Simulation summary

When polar orthorhombic (Pca21) ZrO2 with La on 6.25% of the cation sites and compensating vacancies on 1.56% of the O sites (polar-phase (111) in-plane lattice, ε_∥ = -3%, this phase in its lowest-energy epitaxial orientation, single quasirandom Zr30La2O63 supercell) is calculated with r2SCAN+rVV10, the cell volume divided by the number of cation sites is 33.68 Å³ and the mean biaxial stress (tension positive) is -10.9 GPa.
When the aqueous equilibrium [V(H2O)6]³⁺ + C2H3O2⁻ ⇌ [V(C2H4O2)(OH)(H2O)4]²⁺ + H2O (ligand, in any protonation state: acetate) is calculated with ωB97M-V/SMD//B3LYP-D4 with 12 explicit outer waters (remark: this method missed its lab check; the method's mean absolute error on like measurements is 2.5 log units), the log₁₀ K_bind (25 °C) is 2.4 and the Δ_rG° at 25 °C is -13.9 kJ mol⁻¹.
When a Na substitutional (Na_C) in diamond (C) (S = 1/2 center, net charge -2, symmetry ~C3v) is calculated with r2SCAN on HSE06 geometries, the spin population summed over all C atoms is 0.95 electrons and the spin population summed over all Na atoms is 0.05 electrons.
When the product complex of the gas-phase protolysis Nb((CH3)3CN)(N(CH3)2)3 + (CH3)3CNH2 → Nb((CH3)3CNH)((CH3)3CN)(N(CH3)2)2 + HN(CH3)2 (spin-zero state) is calculated with ωB97X-D3(BJ), the entropy with respect to the infinitely separated reactants (298 K, 1 bar) is -191.7 J/(mol K) and the net charge of the first reactant fragment from Hirshfeld population analysis is 0.12 e.
When the reaction MoCp2Cl2* → Mo(cyclo[CCHCHCHCH])CpCl2* + H* on Mo(110) precovered with 3.4 C2H5 per nm² (1.75 nm² cell) is calculated with harmonic transition-state theory on rev-vdW-DF2 (remark: this method missed its lab check on clean surfaces' barriers; an adsorbed state may be short-lived; it may split as it lands; may be too fast, as any rise to the separated fragments isn't counted; further bonds break past the saddle), the log10 k_fwd (s⁻¹) at 200 °C is 13.0, the log10 k_fwd (s⁻¹) at 300 °C is 13.1 and the log10 k_fwd (s⁻¹) at 400 °C is 13.1.
We ran r2SCAN ΔSCF on r2SCAN+rVV10 geometries on a C atom (in C8H13Pt; bonded to H and 2 C, and to Si of the surface) of reacted Pt(MeCp)Me3 (split into C8H13Pt (on Ge and Si) and CH3 (on Si)) on pristine Si0.5Ge0.5(100) with buckled dimers in a p(2×2) arrangement (surface coverage 0.82 nm⁻²) (remark: not checked against measurements; one random arrangement of the alloy; other products may be lower) and found that its core-level C 1s binding-energy shift (relative to C bonded to H, 2 C and Pt in gaseous Pt(MeCp)Me3, a mean over 2 such atoms) is -0.79 eV, its initial-state part of the C 1s shift (relative to C bonded to H, 2 C and Pt in gaseous Pt(MeCp)Me3, a mean over 2 such atoms) is 0.82 eV and its final-state (screening) part of the C 1s shift (relative to C bonded to H, 2 C and Pt in gaseous Pt(MeCp)Me3, a mean over 2 such atoms) is -1.61 eV.
When Sb diffusing by the vacancy mechanism in RuTi in #221 (substitutional on the Ti site, paired with a Ti vacancy, chemical potentials limited by the elemental phases or spontaneous vacancy formation, competing compounds neglected) is calculated with PBEsol on r2SCAN geometries (remark: the same calculation in r2SCAN missed its lab check; diffusion in real samples may be far faster), the activation energy of diffusion with equilibrium vacancies, Ru-rich is 4.67 eV and the activation energy of diffusion with equilibrium vacancies, Ti-rich is 6.17 eV.
When the gas-phase protolysis Pt(CH3)3Cp + N2H4 → Pt(NH2NH)(CH3)2Cp + CH4 is calculated with transition-state theory with Eckart tunneling on ωB97M-V//ωB97X-D3(BJ) (remark: this method missed its lab check on rates), the log10(k_∞/cm³ molecule⁻¹ s⁻¹) at 100 °C is -39.7, the log10(k_∞/cm³ molecule⁻¹ s⁻¹) at 200 °C is -34.7, the log10(k_∞/cm³ molecule⁻¹ s⁻¹) at 300 °C is -31.3 and the log10(k_∞/cm³ molecule⁻¹ s⁻¹) at 400 °C is -28.8.
When the reaction Si-O + CH3OH → Si-OCH3 + H-O of one molecule with one Si-O bond in Si30C10O55H30 model of organosilicate glass (SiCOH) with a methyl-to-silicon ratio of 1:3 (for one 1.62 Å Si–O bond chosen for its low-energy transition state, attacked Si coordinated by 4 O, leaving O by 2 Si, Si–O–Si angle 122°) is calculated with r2SCAN+rVV10 (remark: this method missed its lab check on reaction energies; the glass is a bond-switching model), the reaction energy ΔE referenced to the isolated molecule and the bare glass, negative if favorable is -0.34 eV.
When K diffusing by the vacancy mechanism in Ru in #194 (replacing ruthenium, with a ruthenium-site vacancy as its partner) is calculated with PBEsol on r2SCAN geometries (remark: the same calculation in r2SCAN missed its lab check on differences between solutes), the activation energy for diffusion including vacancy formation, thermal equilibrium vacancies is 4.22 eV and the Q at fixed vacancy concentration is 1.18 eV.
We ran r2SCAN on HSE06 geometries on F at the O position next to F at the O position (F_O–F_O) in alpha-quartz GeO2 (charge +1, spin 1/2, about C1 symmetry, nucleus: F with 1 Ge at 1.79 Å, part of the defect, 2.18 Å from the atom with the most spin) (remark: this charge is never the stable one; in a test radical the isotropic part was over 25% off the all-electron value) and found that its isotropic ¹⁹F hyperfine coupling constant is 763 MHz and its anisotropic ¹⁹F hyperfine constant b (A∥ = a + 2b) is 155 MHz.
We ran DD-r2SCAN on Ni at the Ti position (Ni_Ti) in tetragonal SrTiO3 (overall spin moment 1 μB when the defect charge is -1, 2 μB when it is -2) (remark: one charge is never the lowest (negative U); the carrier changes its orbital on the way; depends on the cell's size; may include a distortion of the host itself; from an extrapolated curve; such barriers missed their lab check, and real ones can be far lower) and found that its classical hole trapping barrier from configuration-coordinate potential energy curves, defect charge -2 before capture is 0.00 eV.